α-cristobalite SiO2(101) with 4.9 single silanols per nm², reaction O-Zr(C5H5)(OH)2* + H2O → O-Zr(OH)3* + CpH (co-reactant's ligand exchange; following O-H* + ZrCp(NMe2)3 → O-Zr(C5H5)(NMe2)2* + HNMe2 and then O-Zr(C5H5)(NMe2)2* + H2O → O-Zr(C5H5)(NMe2)(OH)* + HNMe2 and then O-Zr(C5H5)(NMe2)(OH)* + H2O → O-Zr(C5H5)(OH)2* + HNMe2; the grafted Zr is bonded to one O of the surface), 1.63 nm² cell by transition-state theory on r²SCAN+rVV10 (remark: this method missed its lab check on barriers; a higher saddle may lie on the way; a lower path may exist) => common logarithm of the rate coefficient in s⁻¹ for reaction from the adsorbed state at T = 300 °C 4.7, common logarithm of the rate coefficient in s⁻¹ for reaction from the adsorbed state at T = 400 °C 5.9